Compound & Space group & Case & Functional & Computed VBM–CBM gap [eV] \\
\hline
gallium aluminum tin oxide (Ga$_{2}$Al$_{2}$SnO$_{8}$) & C2/m, monoclinic & - & revPBE & 2.21 \\
ordered PbS$_{0.5}$Se$_{0.5}$ & - & nanosheet, +2% uniaxial strain along a shortest lattice vector & vdW-DF-cx & 1.11 \\